First-principles data

chalcopyrite MgSnAs2 in I-42d / r²SCAN+rVV10 / r2SCAN-BTE κl ∥ a at 300 K: 12.87 W m-1 K-1 / lattice contribution to the thermal conductivity along b at 300 K (Boltzmann transport, r2SCAN meta-GGA): 12.87 W m-1 K-1 / κph ∥ c (300 K, BTE, r2SCAN): 13.42 W m-1 K-1 / cutoff MFP giving half of the total lattice thermal conductivity at 300 K by the BTE with the r2SCAN meta-GGA: 279.8 nm / average lattice thermal conductivity κL at 300 K without isotope scattering (Boltzmann transport equation, r2SCAN): 13.31 W m-1 K-1 / 4-phonon to total scattering rate ratio for heat-carrying modes (phonon BTE, r2SCAN, 300 K): 10.8 %
Ga4SiSb2Te in I-42m / HSE06+D3 / E_f: -0.17 eV atom⁻¹